hybrid DFT (HSE06) gives the hydrogen interstitial in kyanite-type Al$_{2}$GeO$_{5}$ (space group #2) a (+/-) level relative to the valence band maximum of 4.51 eV and a (+/-) level's depth below the conduction band minimum of 1.53 eV. r²SCAN with HSE06 band edges predicts that a germanium substitutional on phosphorus in Zn$_{7}$P$_{10}$ (space group #43) (site 16b at 0.05 0.37 0.6) has a (+/0) level relative to the valence band maximum of 0.50 eV, a donor ionization energy (+/0) of 1.61 eV, an acceptor ionization energy (0/-) of 0.59 eV and a (0/-) level's depth below the conduction band minimum of 1.52 eV. hybrid DFT (HSE06) predicts that the complex formed by a phosphorus substitutional on nitrogen and a cadmium substitutional on gallium in wurtzite GaN (space group #186) (remark: Cd_Ga–P_N(+5) can rearrange into a lower defect; Cd_Ga–P_N(+5) may not be converged; Cd_Ga–P_N(+4) can rearrange into a lower defect; Cd_Ga–P_N(+4) may not be converged; Cd_Ga–P_N can rearrange into a lower defect) has a (5+/4+) level relative to the valence band maximum of 0.51 eV and a (5+/4+) level's depth below the conduction band minimum of 2.69 eV. r²SCAN with HSE06 band edges predicts that Na on Ti's site in rutile TiO2 (space group P42/mnm) (remark: further charges may be stable) has a (+/3-) level relative to the valence band maximum of 0.54 eV and a (+/3-) level's depth below the conduction band minimum of 2.84 eV.